With LDA, we obtain for lacunar spinel Mo₄AlS₈ (F4̄3m, no. 216) (-0.75% biaxial strain in the (001) plane) a magnetic moment of 0.00 μB per atom.

With GFN1-xTB (tight binding), we obtain for ordered Sn₀.₆Ge₀.₁Si₀.₃ (Cm, no. 8) (remark: without LO-TO splitting) a highest phonon wavenumber at q = 0 (without LO–TO splitting) of 442 cm⁻¹.